Computed values

W5V3 (space group Im-3m), lattice parameters set to Ta3W5 values | DFT-HSE06 | density of states within about 0.2 eV of the Fermi level: 0.474 states/eV per atom
B4NAs2Bi (space group I-4) | DFT-PBEsol | mean electron effective mass: 0.29 electron masses
Be3MgC8 (space group Immm) | DFT-HSE06 | computed band gap: 2.9 eV
RhPtAs (space group F-43m) | HSEsol+SOC | density of states within about 0.2 eV of the Fermi level: 0.395 states/eV per atom | mean Fermi velocity: 4.606 10⁵ m/s
Mn3Mg3Se4Te2 (space group P3m1), (0001) plane strained biaxially by +2% | CHGNet 0.3.0+D3(BJ) (machine-learned potential) (remark: not the ground state) | energy relative to the unstrained cell: 2.084 meV/atom | mean in-plane stress, positive in tension: 0.565 GPa
TiNi (space group P21/m), shear strain of +2.4% between the [100] and [010] directions | DFT-r2SCAN | mean distance to the nearest neighbour: 2.491 Å | shortest distance from Ti to its first shell of neighbours: 2.491 Å | longest distance from Ti to its first shell of neighbours: 2.579 Å
Pb2HgZnS4 (space group P3m1) | DFT-HSE06 | computed band gap: 1.4 eV
ZnRh2Ba2 (space group R-3m), (0001) plane strained biaxially by -1.6% | DFT-PBEsol | volume: 31 Å³ per atom
ordered PbSe0.5Te0.5 (space group Pmmn) | SCAN (remark: doubtful: it includes the strain energy of another functional's geometry) | formation energy: -0.5 eV per atom
PdLaO4 (space group P-1) | DFT-HSE06 | bulk modulus: 89 GPa
WCaS4 (space group I41/a) | PBE0+SOC | volume: 25 Å³ per atom
AlWNbTi (space group Cmm2) | DFT-r2SCAN | volume: 16 Å³ per atom
CuSc3O (space group Pm-3m) | DFT-r2SCAN | formation energy: -1.4 eV per atom
In2AlLaO6 (space group R-3) | AM05 | volume: 14 Å³ per atom
Ni6Ge2Si (space group P-62m), +2% biaxial strain parallel to (0001), zero out-of-plane strain | DFT (LDA) | density of states within about 0.2 eV of the Fermi level: 0.359 states/eV per atom
Au5Ca (space group F-43m) | DFT-PBEsol | density of states within about 0.4 eV of the Fermi level: 0.348 states/eV per atom
Cs3Rb5S4 (space group Pm) | DFT-PBEsol | static dielectric constant: 10
SnS2 (space group R-3m) | DFT (LDA) | energy relative to the octahedral (1T) structure: 1.22 meV/atom
W3Ti3Ge2Si (space group P-62m) | r2SCAN-L | density of states within about 0.4 eV of the Fermi level: 0.738 states/eV per atom
Al3NiNb2 (space group P63/mmc) | DFT-PBEsol | formation energy: -0.5 eV per atom
CuHg2GaTe3S (space group P1) | DFT-r2SCAN | density: 6.880 g/cm³ | mean distance to the nearest neighbour: 2.492 Å | lattice constant a: 6.166 Å | lattice constant b: 6.180 Å | lattice constant c: 7.376 Å | mean distance from Te to its 4 nearest neighbours: 2.725 Å
TaLiF6 (space group Fm-3m) | PET-MAD-S 1.6 (machine-learned potential) | formation energy: -3.5 eV per atom
BaCoSiO6 (space group P312) | HSE12s (remark: not the ground state; doubtful: the run may have ended in a false, metastable or unconverged electronic or spin state; without LO-TO splitting) | highest zone-center phonon frequency: 1373 cm⁻¹
Nb3Ti2 (space group R-3m) | DFT-PBEsol | lowest optical phonon at the zone centre (negative if imaginary): 115.5 cm⁻¹
ZnLi2GeS2Se2 (space group C2) | MS2 (remark: doubtful: it includes the strain energy of another functional's geometry) | formation energy: -0.9 eV per atom
GeAlSbSe (space group P3m1) | SevenNet-0+D3(BJ) (machine-learned potential) | bulk modulus: 44 GPa
CsRbK2OI2 (space group I4mm) | DFT-r2SCAN | computed band gap: 1.8 eV
anti-CdI2-type Ti2O, shear strain of +4.5% between the [11-20] and [1-100] directions | DFT-r2SCAN | computed band gap: 0.0 eV
In2CuAgTe4 (space group I-4) | OFR2 | volume: 31 Å³ per atom
ordered Sn0.4Si0.1Ge0.5 (space group R3m) | GFN1-xTB (tight binding) | shear modulus (Hill average): 19.84 GPa | Young's modulus (Hill average): 53.30 GPa | elastic constant C11: 79.18 GPa | elastic constant C12: 41.12 GPa | elastic constant C13: 42.40 GPa | elastic constant C33: 104.4 GPa
AuZn5 (space group P-62m), at 10 GPa | PET-OMAD-S (machine-learned potential) (remark: without LO-TO splitting) | highest zone-center phonon frequency: 247 cm⁻¹
ordered SbAsTe0.5Se2.5 (space group Cm) | r2SCAN+D3(BJ) | formation energy: -0.1 eV per atom